Computed values

Compound	System	Method	Remark	Result
Si(100)-(2×1), with one Cl on each dimer atom	etch step (*Ge)2SiCl2 + HCl(g) → (*Ge)SiCl3 + *GeH (HCl breaking the Si-Ge back bond; once the site has reacted with 1 Cl2; Ge in place of three of the site's Si neighbours), 1.18 nm² cell	transition-state theory on rev-vdW-DF2//r2SCAN+rVV10	r2SCAN+rVV10 missed its lab check on barriers; a lower path may exist; includes the strain of a crowded layer	log10 of the rate of crossing the barrier in s⁻¹ (from the gas at 1 Torr, per free site, 25 °C) -22.6; log10 of the rate of crossing the barrier in s⁻¹ (from the gas at 1 Torr, per free site, 250 °C) -12.0; log10 of the rate of crossing the barrier in s⁻¹ (from the gas at 1 Torr, per free site, 600 °C) -6.1; log10 of the rate constant of crossing the barrier in s⁻¹ (from the adsorbed state, 25 °C) -16.5
(101) surface of α-cristobalite SiO2 with 4.9 F/nm²	ligand transfer F* + SiCl2(CH3)2 → Cl* + SiFCl(CH3)2, which hands Cl to a top Si atom (originally bonded to 3 O and 1 F), A = 1.63 nm² per surface cell	transition-state theory on rev-vdW-DF2//r2SCAN+rVV10	r2SCAN+rVV10 missed its lab check on barriers	log10 of the rate of crossing the barrier in s⁻¹ (from the gas at 1 Torr, per free site, 150 °C) -18.1; log10 of the rate of crossing the barrier in s⁻¹ (from the gas at 1 Torr, per free site, 250 °C) -14.5; log10 of the rate of crossing the barrier in s⁻¹ (from the gas at 1 Torr, per free site, 350 °C) -12.1; log10 of the rate constant of crossing the barrier in s⁻¹ (from the adsorbed state, 150 °C) -10.0; log10 of the rate constant of crossing the barrier in s⁻¹ (from the adsorbed state, 250 °C) -5.9; log10 of the rate constant of crossing the barrier in s⁻¹ (from the adsorbed state, 350 °C) -3.0